First-principles data

- monoclinic (ClO2)PF6 (C2/c, #15): r2SCAN+rVV10 magnetic moment 0.0 μB/atom
- monoclinic lanthanum copper bismuth antimonide La3Cu3BiSb3 (C2, #5): r2SCAN meta-GGA magnetic moment 0.0 μB/atom
- rhombohedral TeSe2 (R-3m, #166): HSE06+D3 magnetic moment 0.0 μB/atom
- tetragonal tin fluoride SnF4 (I4/mmm, #139): optB86b-vdW magnetic moment 0.0 μB/atom
- orthorhombic beryllium arsenide BeAs (Cmcm, #63): r2SCAN meta-GGA magnetic moment 0.0 μB/atom
- trigonal Mg2TaON2 (P-3m1, #164): r2SCAN meta-GGA magnetic moment 0.0 μB/atom
- B3 MgTe: HSE06+D3 magnetic moment 0.0 μB/atom
- hexagonal Li3Pd2Be13 intermetallic (P-6m2, #187): r2SCAN meta-GGA magnetic moment 0.0 μB/atom
- hexagonal Ba2Pd intermetallic (P6_3/mmc, #194): r2SCAN meta-GGA magnetic moment 0.0 μB/atom
- rhombohedral HfTi3OsIr3Sb4 (R3m, #160): r2SCAN meta-GGA magnetic moment 0.0 μB/atom
- cubic Zr7Al intermetallic (Fm-3m, #225): r2SCAN meta-GGA magnetic moment 0.0 μB/atom
- Al28Si6P21 (P-4m2): r2SCAN meta-GGA magnetic moment 0.0 μB/atom
- monoclinic gallium vanadium oxide GaVO4 (P2/c, #13): r2SCAN meta-GGA magnetic moment 0.0 μB/atom
- orthorhombic CsGaSCl2 (Immm, #71): HSE06 hybrid DFT magnetic moment 0.0 μB/atom
- Sn3IrF3 (Im-3): r2SCAN+rVV10 magnetic moment 0.0 μB/atom
- TlBa2O4 (I4/mmm): r2SCAN meta-GGA (remark: the magnetic order is undecided) magnetic moment 0.1 μB/atom